DFT results

At the harmonic transition-state theory on rev-vdW-DF2 level, the reaction SiCl4* → SiCl3* + Cl* on Co/Si-terminated CoSi(100) precovered with 1.9 (EtCp) per nm² (1.56 nm² cell) (remark: this method missed its lab check on clean surfaces' barriers; any barrier to entering the layer is left out; DFT didn't follow the whole path; may be too fast, as any rise to the separated fragments isn't counted) shows a log10 of the probability of reaction per impinging gas molecule at 300 °C, provided the layer does not block it of -2.3.
According to harmonic transition-state theory on rev-vdW-DF2, Ir(Me-amd)(CO)2* → Ir(CH3NC(CH3)NCH2)(CO)2* + H* on Ir(111) with 5.6 CO nm⁻² preadsorbed (1.61 nm² cell, Me-amd: N,N'-dimethylacetamidinate) (remark: this method missed its lab check on clean surfaces' barriers; any barrier to entering the layer is left out; may be too fast, as any rise to the separated fragments isn't counted) has a log10 of the probability of reaction per impinging gas molecule at 300 °C, provided the layer does not block it of 0.0.
At the harmonic transition-state theory on r²SCAN+rVV10//rev-vdW-DF2 level, the bond-breaking step CH3CH2OH* → CH3CH2O* + hydrogen adatom on molybdenum (110) with a preadsorbed CH2CHCHCH2 density of 1.8 nm⁻² (1.12 nm² of surface per periodic cell) (remark: the same calculation in rev-vdW-DF2 missed its lab check on clean surfaces' barriers; the layer has a lower arrangement that the search missed; any barrier to entering the layer is left out) shows a log10 of the probability of reaction per impinging gas molecule at 300 °C, provided the layer does not block it of 0.0.
At the harmonic transition-state theory on optB88-vdW//rev-vdW-DF2 level, the reaction Ni(CH2CHCH2)2* → Ni(CH2CHCH2)* + CH2CHCH2* on Ni-terminated δ-Ni2Si(100) (axes b < a < c) precovered with 22.9 Ni per nm² (1.05 nm² cell) (remark: the same calculation in rev-vdW-DF2 missed its lab check on clean surfaces' barriers; no saddle, as the path falls straight to the products; may be too fast, as any rise to the separated fragments isn't counted) shows a base-10 logarithm of the reactive sticking coefficient at 300 °C of 0.0.
According to harmonic transition-state theory on RPBE//rev-vdW-DF2, the reaction Ti(CH3)2Cp2* → Ti(CH3)2(Cp)* + (Cp)* on Si-terminated C54-TiSi2(111) precovered with 8.8 Si per nm² (1.82 nm² of surface per periodic cell) (remark: the search may have missed a lower arrangement of the layer; may be too fast, as any rise to the separated fragments isn't counted) has a base-10 logarithm of the reactive sticking coefficient at 300 °C of -20.9.
At the harmonic transition-state theory on RPBE//rev-vdW-DF2 level, the reaction Co(EtCp)2* → Co(cyclo[C(CHCH3)CHCHCHCH])(EtCp)* + H* on Si-terminated CoSi2(111) precovered with 4.7 I per nm² (1.49 nm² of surface per periodic cell) (remark: may be too fast, as any rise to the separated fragments isn't counted) shows a log10 of the probability of reaction per impinging gas molecule at 300 °C, provided the layer does not block it of -18.5.
According to harmonic transition-state theory on RPBE//rev-vdW-DF2, Ta(CH3)3Cl2* → Ta(CH3)2Cl2* + CH3* on Al3Ta(110) with Al termination and a CH3 precoverage of 7.2 per nm² (1.4 nm² of surface per periodic cell) (remark: the layer has a lower arrangement that the search missed; the barrier may be too high, as the path starts above the reactants' lowest state; the layer rearranges into a higher form than its reference, and a lower one may exist; a lower path may have been missed; only an estimate, as no saddle converged; may be too fast, as any rise to the separated fragments isn't counted; DFT didn't follow the whole path) has a log10 of the probability of reaction per impinging gas molecule at 300 °C, provided the layer does not block it of -22.8.
According to harmonic transition-state theory on optB88-vdW//rev-vdW-DF2, SiH3Cl* → SiH3* + Cl* over RuSi(110) in the CsCl structure type, Ru/Si-terminated, carrying 6.2 CO/nm² (0.97 nm² of surface per periodic cell) (remark: the same calculation in rev-vdW-DF2 missed its lab check on clean surfaces' barriers) has a log10 of the probability of reaction per impinging gas molecule at 300 °C, provided the layer does not block it of -3.7.
At the harmonic transition-state theory on optB88-vdW//rev-vdW-DF2 level, the reaction Al(C2H5)3* → Al(C2H5)2* + C2H5* on Al-terminated RuAl(100) precovered with 2.5 (EtCp) per nm² (1.61 nm² of surface per periodic cell) (remark: the same calculation in rev-vdW-DF2 missed its lab check on clean surfaces' barriers; the barrier may be far too high, as the path may not begin at the reactant's lowest pose; the layer rearranges into a higher form than its reference, and a lower one may exist; the search may have missed a lower arrangement of the layer; any barrier to entering the layer is left out; no saddle, and the path may rise further; may be too fast, as any rise to the separated fragments isn't counted) shows a log10 of the probability of reaction per impinging gas molecule at 300 °C, provided the layer does not block it of -7.0.
At the harmonic transition-state theory on rev-vdW-DF2 level, *CH3CH(CH3)OH → *CH3CH(CH3)O + *H on Rh(111) predosed with fluorine to 9.9 atoms nm⁻² (1.01 nm² of surface per periodic cell) (remark: this method missed its lab check on clean surfaces' barriers; any barrier to entering the layer is left out; may be too fast, as any rise to the separated fragments isn't counted) shows a log10 of the probability of reaction per impinging gas molecule at 300 °C, provided the layer does not block it of -4.2.
At the harmonic transition-state theory on optB88-vdW//rev-vdW-DF2 level, the reaction AlI3* → AlI2* + I* on Al-terminated Al3Ti(110) precovered with 15.0 F per nm² (1.4 nm² cell) (remark: the same calculation in rev-vdW-DF2 missed its lab check on clean surfaces' barriers; the layer has a lower arrangement that the search missed; the surface itself rearranges; the layer rearranges into a higher form than its reference, and a lower one may exist; may include a further rebuilding of the surface; any barrier to entering the layer is left out; only an estimate, as no saddle converged; may be too fast, as any rise to the separated fragments isn't counted) shows a log10 of the probability of reaction per impinging gas molecule at 300 °C, provided the layer does not block it of -5.5.
According to harmonic transition-state theory on RPBE//rev-vdW-DF2, the reaction Ru(cod)(CO)3* → Ru(cod)(CO)2* + CO* on Ru(0001) precovered with 7.5 CO per nm² (1.59 nm² cell, cod: 1,5-cyclooctadiene) (remark: may be too fast, as any rise to the separated fragments isn't counted) has a log10 of the probability of reaction per impinging gas molecule at 300 °C, provided the layer does not block it of -15.6.
According to harmonic transition-state theory on r²SCAN+rVV10//rev-vdW-DF2, the surface reaction AlI3* → AlI2* + I* on IrAl (110), Al/Ir-terminated, carrying 4.9 I per nm² beforehand (1.02 nm² of surface per periodic cell) (remark: the same calculation in rev-vdW-DF2 missed its lab check on clean surfaces' barriers; any barrier to entering the layer is left out; may be too fast, as any rise to the separated fragments isn't counted) has a log10 of the probability of reaction per impinging gas molecule at 300 °C, provided the layer does not block it of -2.1.
According to harmonic transition-state theory on optB88-vdW//rev-vdW-DF2, the dissociation of adsorbed SiH2Cl2 into adsorbed SiHCl2 and H on the Cl-covered, Si-terminated Mo3Si(110) surface (8.9 Cl nm⁻²) (1.35 nm² of surface per periodic cell) (remark: the same calculation in rev-vdW-DF2 missed its lab check on clean surfaces' barriers; the barrier may be too low, as DFT didn't follow the whole path) has a log10 of the probability of reaction per impinging gas molecule at 300 °C, provided the layer does not block it of -19.9.
At the harmonic transition-state theory on optB88-vdW//rev-vdW-DF2 level, the reaction ScCp3* → Sc(cyclo[CCHCHCHCH])Cp2* + H* on Al/Sc-terminated Al3Sc(111) precovered with 2.5 (Cp) per nm² (2.03 nm² of surface per periodic cell) (remark: the same calculation in rev-vdW-DF2 missed its lab check on clean surfaces' barriers; the surface itself rearranges; any barrier to entering the layer is left out; only an estimate, as no saddle converged; may be too fast, as any rise to the separated fragments isn't counted) shows a log10 of the probability of reaction per impinging gas molecule at 300 °C, provided the layer does not block it of -1.0.
According to harmonic transition-state theory on optB88-vdW//rev-vdW-DF2, the elementary step CoCl2* → CoCl* + Cl* on CoAl(110) (Al/Co termination, C2H5 precoverage 5.5 nm⁻²) (0.91 nm² of surface per periodic cell) (remark: the same calculation in rev-vdW-DF2 missed its lab check on clean surfaces' barriers; the saddle has no imaginary mode on a rigid slab; the layer rearranges into a higher form than its reference, and a lower one may exist; the search may have missed a lower arrangement of the layer) has a log10 of the probability of reaction per impinging gas molecule at 300 °C, provided the layer does not block it of 0.0.
At the harmonic transition-state theory on rev-vdW-DF2 level, the surface reaction SiH3CH3_ad → SiH2CH3_ad + H_ad on Si-terminated WSi2(112) (tetragonal phase) in the presence of 8.0 coadsorbed Cl per nm² (1.24 nm² of surface per periodic cell) (remark: this method missed its lab check on clean surfaces' barriers; the layer has a lower arrangement that the search missed; the surface itself rearranges; counts from the reactant's rearranged layer; the top may be too high, as its layer is in a higher form than the reactant's; may include a further rebuilding of the surface) shows a log10 of the probability of reaction per impinging gas molecule at 300 °C, provided the layer does not block it of -17.2.
According to harmonic transition-state theory on r²SCAN+rVV10//rev-vdW-DF2, the reaction SiH2Cl2* → SiHCl2* + H* on Si-terminated MnP-type RhSi(011) (axes b < a < c) precovered with 10.1 F per nm² (1.58 nm² of surface per periodic cell) (remark: the same calculation in rev-vdW-DF2 missed its lab check on clean surfaces' barriers; the layer has a lower arrangement that the search missed; the surface itself rearranges; counts from the reactant's rearranged layer; may include a further rebuilding of the surface; any barrier to entering the layer is left out) has a log10 of the probability of reaction per impinging gas molecule at 300 °C, provided the layer does not block it of -0.6.
According to harmonic transition-state theory on rev-vdW-DF2, the reaction Cu(iPr-amd)* → Cu* + iPr-amd* on Al-terminated θ-CuAl2(001) precovered with 16.4 H per nm² (1.83 nm² cell, iPr-amd: N,N'-diisopropylacetamidinate) (remark: this method missed its lab check on clean surfaces' barriers; the surface itself rearranges; the layer rearranges into a higher form than its reference, and a lower one may exist; may include a further rebuilding of the surface; the barrier may be far too high, as the top wasn't joined to the reactant; any barrier to entering the layer is left out; no saddle, as the path falls straight to the products; may be too fast, as any rise to the separated fragments isn't counted) has a log10 of the probability of reaction per impinging gas molecule at 300 °C, provided the layer does not block it of 0.0.
At the harmonic transition-state theory on RPBE//rev-vdW-DF2 level, the reaction Ni(PF3)4* → Ni(PF3)3* + PF3* on Al-terminated Ni2Al3(10-11) (remark: only an estimate, as no saddle converged) shows a base-10 logarithm of the reactive sticking coefficient at 300 °C of -18.5.
At the harmonic transition-state theory on RPBE//rev-vdW-DF2 level, the reaction Mo(CO)6* → Mo(CO)5* + CO* on Mo/Si-terminated tetragonal MoSi2(110) (remark: DFT didn't follow the whole path; the saddle is mainly another motion than the bond's breaking) shows a base-10 logarithm of the reactive sticking coefficient at 300 °C of -14.1.
At the harmonic transition-state theory on rev-vdW-DF2 level, the reaction Ni(tmeda)Cl2* → NiCl2* + tmeda* on Al/Ni-terminated NiAl(110) precovered with 11.0 H per nm² (1.64 nm² cell, tmeda: tetramethylethylenediamine) (remark: this method missed its lab check on clean surfaces' barriers; any barrier to entering the layer is left out; only an estimate, as no saddle converged; may be too fast, as any rise to the separated fragments isn't counted) shows a log10 of the probability of reaction per impinging gas molecule at 300 °C, provided the layer does not block it of 0.0.
At the harmonic transition-state theory on RPBE//rev-vdW-DF2 level, the reaction AlH(CH3)2* → Al(CH3)2* + H* on Al-terminated γ-TiAl(110) precovered with 3.7 CH3CH(CH3)O per nm² (1.37 nm² of surface per periodic cell) (remark: the layer rearranges into a higher form than its reference, and a lower one may exist; the search may have missed a lower arrangement of the layer; the barrier may be far too high, as the top wasn't joined to the reactant; any barrier to entering the layer is left out; no saddle, as the path falls straight to the products; further bonds break past the saddle) shows a log10 of the probability of reaction per impinging gas molecule at 300 °C, provided the layer does not block it of -11.5.
According to harmonic transition-state theory on RPBE//rev-vdW-DF2, the reaction Si2H6* → SiH3SiH2* + H* on Ni/Si-terminated NiSi(111) precovered with 1.3 iPr-amd per nm² (1.54 nm² cell, iPr-amd: N,N'-diisopropylacetamidinate) (remark: the layer rearranges into a higher form than its reference, and a lower one may exist; the barrier may be far too high, as the top wasn't joined to the reactant; any barrier to entering the layer is left out; no saddle, as the path falls straight to the products) has a log10 of the probability of reaction per impinging gas molecule at 300 °C, provided the layer does not block it of -12.3.